* W₃MoSi₈ (C2/m), -3% biaxial strain in the (010) plane: PET-OMat-S (machine-learned potential) strain energy 44.83 meV/atom, mean in-plane stress σ_∥ (positive = tensile) -18.91 GPa
* GeSi₅N₈ (Pm), +1.5% biaxial strain in the (001) plane: PET-OMat-S (machine-learned potential) strain energy 6.356 meV/atom, mean in-plane stress σ_∥ (positive = tensile) 6.109 GPa
* BaCa₂PAs (P4mm), +1.6% biaxial strain in the (100) plane: SevenNet-l3i5 (machine-learned potential) strain energy 2.786 meV/atom, mean in-plane stress σ_∥ (positive = tensile) 0.740 GPa
* B₄N₃As (Pmm2), +0.5% biaxial strain in the (100) plane: MACE-MPA-0 (machine-learned potential) strain energy 0.751 meV/atom, mean in-plane stress σ_∥ (positive = tensile) 3.097 GPa